Computed values

At the r2SCAN meta-GGA level, a trivalent silicon defect (neighbors: 2 Ge + 1 Si) near the interface of Si-lattice-matched strained Si0.75Ge0.25(001) with a HfO2-on-SiO2 dielectric (0.6 Å into the Si0.75Ge0.25 from interface 4, the lower (001) face of Si0.75Ge0.25 against SiO2, total charge +1, reaction: Si-H + H in a bond of the channel → bare Si + H2) (remark: one path at one site in one model; a lower spin state wasn't relaxed; the same calculation in HSE06 missed its lab check) shows a relative IS energy (reference: neutral dangling bond alone + H2 gas + hole at E_v of Si0.75Ge0.25) of 0.19 eV, an E_TS relative to isolated DB⁰ + H2(g) + h⁺ at the Si0.75Ge0.25 VBM of 0.96 eV and a product-state energy referenced to the neutral dangling bond alone, gaseous H2 and a hole at the valence band edge of Si0.75Ge0.25 of 0.58 eV.
According to r2SCAN meta-GGA, a dangling bond on a Ge atom bound to three Si atoms in the vicinity of the unstrained Si0.75Ge0.25(001)–SiO2 interface (0.5 Å into the Si0.75Ge0.25 from interface 2, total charge +1, reaction: Ge-H + H on an anion → bare Ge + H2) (remark: one path at one site in one model; the same calculation in HSE06 missed its lab check) has a relative IS energy (reference: neutral dangling bond alone + H2 gas + hole at E_v of Si0.75Ge0.25) of 0.27 eV, an E_TS relative to isolated DB⁰ + H2(g) + h⁺ at the Si0.75Ge0.25 VBM of 0.60 eV and a product-state energy referenced to the neutral dangling bond alone, gaseous H2 and a hole at the valence band edge of Si0.75Ge0.25 of 0.36 eV.